DFT results

| Compound | Symmetry | Case | Functional | Result |
|---|---|---|---|---|
| AgBiO<sub>2</sub> | R-3m | - | DFT-PBEsol | V/N 15 Å³ per atom |
| HfW<sub>3</sub>S<sub>4</sub>O<sub>4</sub> | Cmmm | under biaxial strain of +0.75% in the (001) plane | optB88-vdW | DOS near E<sub>F</sub> (about ±0.4 eV) 0.398 states/eV per atom |
| TiCoCuAl | Pmm2 | - | DFT-PBEsol | DOS near E<sub>F</sub> (about ±0.2 eV) 0.748 states/eV per atom; mean Fermi velocity ⟨v<sub>F</sub>⟩ 3.166 10⁵ m/s |
| SnSi<sub>11</sub> | Cm | - | MACE-MPA-0 (machine-learned potential) | lowest Γ-point phonon frequency excluding acoustic modes (imaginary reported as negative) 80.98 1/cm |